r²SCAN run on Sr2Zn3Al2 (C2/m) finished: ρλ along the worst axis = 29.5 ×10⁻¹⁶ Ω m²
r²SCAN run on Sc6AsP3S2 (C2/m) finished: ρλ along the worst axis = 20.7 ×10⁻¹⁶ Ω m²
r²SCAN run on AlCoGaIr (P4mm) finished: ρλ along the worst axis = 21.1 ×10⁻¹⁶ Ω m², degree of spin polarization of the current = 1 %
r²SCAN run on BaTa5O8 (P4/m) finished: ρλ along the worst axis = 47.1 ×10⁻¹⁶ Ω m²
r²SCAN run on Sc6PTe3Se2 (C2/m) finished: ρλ along the worst axis = 65.4 ×10⁻¹⁶ Ω m²
r²SCAN run on Ir5MnTi6 (Cmmm) finished: ρλ along the worst axis = 17.3 ×10⁻¹⁶ Ω m²
r²SCAN run on Zr3Pt3ZnIn2 (Amm2) finished: ρλ along the worst axis = 134 ×10⁻¹⁶ Ω m²
r²SCAN run on Au5La5Pd2 (C2/m) finished: ρλ along the worst axis = 35.4 ×10⁻¹⁶ Ω m²
r²SCAN run on As4Ca2Ir3Rh (P-4m2) finished: ρλ along the worst axis = 95.0 ×10⁻¹⁶ Ω m²
r²SCAN run on Au3Ca2Ga5 (Cmc2_1) finished: ρλ along the worst axis = 38.3 ×10⁻¹⁶ Ω m²
r²SCAN run on Ce4NaS5 (I4/m) finished: ρλ along the worst axis = 31.7 ×10⁻¹⁶ Ω m², degree of spin polarization of the current = -14 %
r²SCAN run on Al7Ga4La3 (C2/m) finished: ρλ along the worst axis = 30.2 ×10⁻¹⁶ Ω m²